First-principles data

| formula | system | method | remark | log10 of the forward rate constant in s⁻¹ at 200 °C | log10 of the forward rate constant in s⁻¹ at 300 °C | log10 of the forward rate constant in s⁻¹ at 400 °C | log10 of the fraction of gas-phase collisions with the surface that lead to reaction at 300 °C |
|---|---|---|---|---|---|---|---|
| Ir(hfac)(CO)2(ads) → Ir(hfac)(CO)(ads) + CO(ads) on Ir(211) bearing 2.2 Si atoms per square nanometre | 1.82 nm² cell, hfac: hexafluoroacetylacetonate | harmonic transition-state theory on r2SCAN+rVV10//rev-vdW-DF2 | the same calculation in rev-vdW-DF2 missed its lab check on clean surfaces' barriers; may be too fast, as any rise to the separated fragments isn't counted | 13.0 | 13.1 | 13.1 | 0.0 |